First-principles data

| Crystal | Space group | System | Functional | CQ(²³Na) [MHz] | Voronoi atomic spin population ρ [electrons] |
|---|---|---|---|---|---|
| wurtzite GaN | P63mc | Na on Ga's site, charge -1, spin 1/2, about Cs symmetry, nucleus: Na with 4 N at 2.19 to 2.26 Å, part of the defect, 2.26 Å from the atom with the most spin | PBEsol on HSE06 geometries | 4.03 | 0.020 |